Calculated properties

Task: estimate the r²SCAN+rVV10 result for wurtzite GaN with Sr on 25% of the cation sites and Ti on 25% of the cation sites (stress-free, one quasi-random Ga24Sr12Ti12N48 cell) (remark: not checked against measurements).
Answer: piezoelectrically stiffened longitudinal sound velocity along the c axis 6.39 km s⁻¹

Task: estimate the r2SCAN result for Li-Ga co-doped wurtzite ZnO with 16.7% Li and 16.7% Ga on the cation sites (fully relaxed, single Zn32Li8Ga8O48 SQS) (remark: not checked against measurements).
Answer: piezoelectrically stiffened longitudinal sound velocity along the c axis 6.14 km s⁻¹

Task: estimate the LDA result for wurtzite ZnS with Ca on 25% of the cation sites (stress-free, one quasi-random Zn36Ca12S48 cell) (remark: not checked against measurements).
Answer: piezoelectrically stiffened longitudinal sound velocity along the c axis 4.90 km s⁻¹

Q: What does PBEsol give for Be-Ti co-doped wurtzite AlN with 4.17% Be and 4.17% Ti on the cation sites (fully relaxed, single Al44Be2Ti2N48 SQS)?
A: The piezoelectrically stiffened longitudinal sound velocity along the c axis is 10.50 km s⁻¹.

Q: What does r²SCAN+rVV10 give for wurtzite GaN doped with 8.33% Cr on the cation sites (fully relaxed, single Ga44Cr4N48 SQS) (remark: not checked against measurements; the gap is narrow, which makes responses unsure)?
A: The piezoelectrically stiffened longitudinal sound velocity along the c axis is 7.99 km s⁻¹.

Q: What does HSE06 give for wurtzite AlN:Mg,Hf (25 cation% Mg, 25 cation% Hf, dopants filling adjacent basal cation planes sequentially) (variable-cell relaxation to zero stress, Al24Mg12Hf12N48 supercell)?
A: The piezoelectrically stiffened longitudinal sound velocity along the c axis is 7.00 km s⁻¹.

Task: estimate the LDA result for wurtzite ZnS doped with 4.17% Mg on the cation sites (fully relaxed, single Zn46Mg2S48 SQS) (remark: not checked against measurements).
Answer: piezoelectrically stiffened longitudinal sound velocity along the c axis 6.14 km s⁻¹

Q: What does LDA give for (Mg, Zr)-codoped wurtzite AlN (25% and 25% of cation sites, respectively) with alternating doped and undoped basal planes (variable-cell relaxation to zero stress, Al24Mg12Zr12N48 supercell)?
A: The piezoelectrically stiffened longitudinal sound velocity along the c axis is 7.59 km s⁻¹.

Q: What does LDA give for wurtzite-type ZnO containing Sc at 8.33% of cation sites and charge-balancing cation vacancies at 4.17% of cation sites (fully relaxed, single Zn42Sc4O48 SQS) (remark: not checked against measurements)?
A: The piezoelectrically stiffened longitudinal sound velocity along the c axis is 6.01 km s⁻¹.

Task: estimate the LDA result for wurtzite-type Zn0.67Mg0.33O containing Ga at 8.33% of cation sites and charge-balancing cation vacancies at 4.17% of cation sites (fully relaxed, single Zn26Mg16Ga4O48 SQS) (remark: not checked against measurements).
Answer: piezoelectrically stiffened longitudinal sound velocity along the c axis 6.31 km s⁻¹